We ran r2SCAN+D3(BJ) on InS (indium(II) sulfide) (R-3m) ((0001) biaxial strain, ε = -2%) and found that its energy relative to the unstrained cell is 7.019 meV/atom and its mean in-plane stress, positive in tension is -2.139 GPa.
When β-tellurium(VI) oxide ((0001) biaxial strain, ε = +2.4%) is calculated with r²SCAN, the energy relative to the unstrained cell is 5.452 meV/atom and the mean in-plane stress, positive in tension is 3.482 GPa.
We ran PBEsol on Pb₂Cd₂S₃Te (Pm) (uniaxial strain ∥ [010]: +4.5%, transverse dimensions constant) and found that its energy relative to the unstrained cell is 9.749 meV/atom and its uniaxial stress, positive in tension is 2.308 GPa.
We ran PBEsol on SrMg₂Ti₂O₇ (Imm2) (uniaxial [100] strain of -2%) and found that its energy relative to the unstrained cell is 3.117 meV/atom and its uniaxial stress, positive in tension is -4.377 GPa.
When ThOsH₆ (R-3m) ((10-10) biaxial strain, ε = +2%) is calculated with MACE-MPA-0+D3(BJ) (machine-learned potential), the energy relative to the unstrained cell is 4.843 meV/atom and the mean in-plane stress, positive in tension is 4.395 GPa.
We ran PBEsol on Sr6Bi3IBr2 (C2/m) (+3% biaxial strain in the (001) plane) and found that its energy relative to the unstrained cell is 8.490 meV/atom and its mean in-plane stress, positive in tension is 1.168 GPa.
We ran r²SCAN on RbBe₂F₅ (C2) (under +1.5% shear between [010] and [100]) and found that its energy relative to the unstrained cell is 0.199 meV/atom and its shear stress is 0.304 GPa.
When Mg₂PbS₃ (P-3m1) ((0001) biaxial strain, ε = +2%) is calculated with PET-OMAD-S (machine-learned potential), the energy relative to the unstrained cell is 6.070 meV/atom and the mean in-plane stress, positive in tension is 2.326 GPa.
When RbGeSbBr₆ (P312) (uniaxial strain ∥ [0001]: +2%, transverse dimensions constant) is calculated with MS-B86bl, the energy relative to the unstrained cell is 0.313 meV/atom and the uniaxial stress, positive in tension is 0.145 GPa.
When B₃N₂As (I-4m2) (uniaxial [001] strain of -1.2%) is calculated with r²SCAN, the energy relative to the unstrained cell is 1.875 meV/atom and the uniaxial stress, positive in tension is -5.800 GPa.
When In₂Al₂SbAs₃ (P-4m2) (uniaxial [001] strain of +0.75%) is calculated with PBEsol, the energy relative to the unstrained cell is 0.236 meV/atom and the uniaxial stress, positive in tension is 0.381 GPa.
We ran PBEsol on rock-salt indium monoarsenide (Fm-3m) (uniaxial strain ∥ [110]: -4.5%, transverse dimensions constant) (remark: doubtful) and found that its energy relative to the unstrained cell is 19.40 meV/atom.
When BeHgS₂ (Cm) ((001) biaxial strain, ε = +1.5%) is calculated with r²SCAN, the energy relative to the unstrained cell is 2.889 meV/atom and the mean in-plane stress, positive in tension is 1.565 GPa.
When AgZnPO4 (I-4) (+1.6% biaxial strain in the (001) plane) is calculated with r²SCAN, the energy relative to the unstrained cell is 1.187 meV/atom and the mean in-plane stress, positive in tension is 0.853 GPa.
When chalcopyrite copper aluminium disulphide (I-42d) (+3% biaxial (110) strain at constant perpendicular cell length) is calculated with r²SCAN, the energy relative to the unstrained cell is 20.05 meV/atom and the mean in-plane stress, positive in tension is 5.467 GPa.
We ran PBEsol+D3(BJ) on ZnAlAsS (R3m) ((0001) biaxial strain, ε = -3.6%) and found that its energy relative to the unstrained cell is 28.69 meV/atom and its mean in-plane stress, positive in tension is -6.343 GPa.
We ran PBEsol on Nowotny–Juza lithium zinc arsenide (uniaxial [110] strain of -2%) and found that its energy relative to the unstrained cell is 2.704 meV/atom and its uniaxial stress, positive in tension is -2.288 GPa.
When ordered Ba₀.₅Ca₀.₅S (R-3m) (+1.6% biaxial (0001) strain at constant perpendicular cell length) is calculated with LAK, the energy relative to the unstrained cell is 5.222 meV/atom and the mean in-plane stress, positive in tension is 1.820 GPa.
When NaLiSrSiO₄ (I-4) ((001) biaxial strain, ε = -1%) is calculated with r2SCAN+D4, the energy relative to the unstrained cell is 1.192 meV/atom and the mean in-plane stress, positive in tension is -1.617 GPa.
When ordered AlAs₀.₄Sb₀.₆ (R-3m) ((11-20) biaxial strain, ε = -3%) is calculated with PET-OMAD-S (machine-learned potential), the energy relative to the unstrained cell is 14.48 meV/atom and the mean in-plane stress, positive in tension is -3.824 GPa.
When Si₅C₃Ge₂ (I-4m2) ((001) biaxial strain, ε = +0.8%) is calculated with r2SCAN-L (remark: doubtful), the energy relative to the unstrained cell is 0.785 meV/atom.
When Pb₃CdTe₄ (Pmmm) ((001) biaxial strain, ε = +2%) is calculated with r²SCAN, the energy relative to the unstrained cell is 6.771 meV/atom and the mean in-plane stress, positive in tension is 1.583 GPa.
We ran r²SCAN on Cu2ZnGeTe4 (I-4) (-1.5% biaxial strain in the (001) plane, other dimensions held) and found that its energy relative to the unstrained cell is 4.774 meV/atom and its mean in-plane stress, positive in tension is -1.942 GPa.
When Cs₂RbAsF₆ (Fm-3m) (uniaxial [110] strain of +1.6%) is calculated with mBEEF, the energy relative to the unstrained cell is 0.445 meV/atom and the uniaxial stress, positive in tension is 0.462 GPa.
When Ca₃AlGa₂Si₂NbO₁₄ (C2) (uniaxial [100] strain of +0.5%) is calculated with r²SCAN, the energy relative to the unstrained cell is 0.111 meV/atom and the uniaxial stress, positive in tension is 0.589 GPa.
We ran r²SCAN on ZnGa₂SeSTe₂ (P1) (-3% biaxial (100) strain at constant perpendicular cell length) and found that its energy relative to the unstrained cell is 15.82 meV/atom and its mean in-plane stress, positive in tension is -3.383 GPa.
We ran r²SCAN on LiNbO3-type lithium metatantalate ((10-10) biaxial strain, ε = +1.6%) and found that its energy relative to the unstrained cell is 5.019 meV/atom and its mean in-plane stress, positive in tension is 4.679 GPa.
We ran vdW-DF-cx on Cs₂LiAlCl₆ (Fm-3m) (+2.25% biaxial (111) strain at constant perpendicular cell length) and found that its energy relative to the unstrained cell is 5.373 meV/atom and its mean in-plane stress, positive in tension is 1.449 GPa.
When Cs₃RbCu₂P₂ (Pm) ((100) biaxial strain, ε = -3.6%) is calculated with PBEsol, the energy relative to the unstrained cell is 3.941 meV/atom and the mean in-plane stress, positive in tension is -0.534 GPa.
We ran Tersoff (force field) on zinc-blende Si₀.₅Ge₀.₅ (under +2.4% shear between [001] and [110]) and found that its energy relative to the unstrained cell is 2.662 meV/atom and its shear stress is 1.669 GPa.
We ran SG4 on AlP (aluminum monophosphide) (P4₂/mnm) ((100) biaxial strain, ε = +3%) and found that its energy relative to the unstrained cell is 12.92 meV/atom and its mean in-plane stress, positive in tension is 3.781 GPa.
We ran r²SCAN on RbTaF₆ (rubidium hexafluorotantalate(V)) (Fm-3m) (uniaxial [001] strain of +1%) and found that its energy relative to the unstrained cell is 0.274 meV/atom and its uniaxial stress, positive in tension is 0.322 GPa.